DFT results

At the DFT-PBE level, a neutral Ru-on-Mo antisite in MoRu (P-6m2) (36-atom cell) shows an average outward relaxation of the first-neighbor shell around the defect of -0.020 Å and a maximum host-atom displacement of 0.022 Å.
At the DFT-PBEsol level, a neutral missing Ge atom (site 8 of 9) in SnGe3 (Cm, No. 8) (periodic cell with 24 atoms) shows an average outward relaxation of the first-neighbor shell around the defect of -0.313 Å and a maximum host-atom displacement of 0.575 Å.
At the DFT-PBEsol level, a neutral missing Mo atom in beta-MoB2 (periodic cell with 24 atoms) shows an average outward relaxation of the first-neighbor shell around the defect of -0.033 Å and a maximum host-atom displacement of 0.063 Å.
At the DFT-PBEsol level, neutral Pt on the Co site in CoPtNi (I4mm, No. 107) (periodic cell with 27 atoms) shows an average outward relaxation of the first-neighbor shell around the defect of 0.056 Å and a maximum host-atom displacement of 0.132 Å.
At the DFT-PBEsol level, a neutral missing O atom (next to 3 Sn) in SnGeO4 (Pmn2_1, No. 31) (periodic cell with 24 atoms) shows an average outward relaxation of the first-neighbor shell around the defect of -0.032 Å and a maximum host-atom displacement of 0.110 Å.
At the DFT-PBE level, neutral Co on the Ti site in Ti4Co7Ge6 (Im-3m, No. 229) (periodic cell with 34 atoms) shows an average outward relaxation of the first-neighbor shell around the defect of -0.036 Å and a maximum host-atom displacement of 0.088 Å.
According to rVV10, a neutral missing S atom (next to 3 W) in WMoS2Se2 (P3m1, No. 156) (24-atom supercell at -1.5% (0001) epitaxial strain) has an average outward relaxation of the first-neighbor shell around the defect of -0.060 Å and a maximum host-atom displacement of 0.071 Å.
At the DFT-PBE level, a neutral N vacancy (site 1 of 3) in HfZrTiN3 (Imm2) (30-atom cell) shows an average outward relaxation of the first-neighbor shell around the defect of 0.063 Å and a maximum host-atom displacement of 0.102 Å.
According to DFT-r2SCAN, a neutral O vacancy (next to 1 Ge, 1 Si and 1 Sn) in SnGe2SiO8 (P2) (24-atom cell) has an average outward relaxation of the first-neighbor shell around the defect of -0.089 Å and a maximum host-atom displacement of 0.520 Å.
At the DFT-r2SCAN level, a neutral S-on-Se antisite (next to 3 Be and 1 Cd) in BeCd3S2Se2 (P3m1) (32-atom cell) shows an average outward relaxation of the first-neighbor shell around the defect of -0.092 Å and a maximum host-atom displacement of 0.095 Å.
According to DFT-PBE, a neutral missing Cl atom in Au2ClBr (I4_1md, No. 109) (32-atom supercell at -2.4% (001) epitaxial strain) has an average outward relaxation of the first-neighbor shell around the defect of 0.137 Å and a maximum host-atom displacement of 0.840 Å.
At the DFT-PBE level, a neutral missing Si atom in Ni2GeSi (Pmm2, No. 25) (periodic cell with 32 atoms) shows an average outward relaxation of the first-neighbor shell around the defect of -0.038 Å and a maximum host-atom displacement of 0.152 Å.
According to DFT-PBE, a neutral missing Nb atom in NbMoRu6 (P4/mmm, No. 123) (32-atom supercell at +2% (001) epitaxial strain) has an average outward relaxation of the first-neighbor shell around the defect of -0.053 Å and a maximum host-atom displacement of 0.091 Å.
At the rev-vdW-DF2 level, neutral Te on the Ge site (6-fold site) in Ge2STe (R3m, No. 160) (periodic cell with 28 atoms) shows an average outward relaxation of the first-neighbor shell around the defect of 0.181 Å and a maximum host-atom displacement of 0.310 Å.
According to DFT-PBEsol, a neutral B vacancy in LiBO2 (P21/c) (32-atom cell) has an average outward relaxation of the first-neighbor shell around the defect of 0.176 Å and a maximum host-atom displacement of 0.391 Å.
According to DFT-PBEsol, neutral Al on the Ga site (site 1 of 3) in Ga3AlN4 (Pm, No. 6) (periodic cell with 32 atoms) has an average outward relaxation of the first-neighbor shell around the defect of -0.046 Å and a maximum host-atom displacement of 0.051 Å.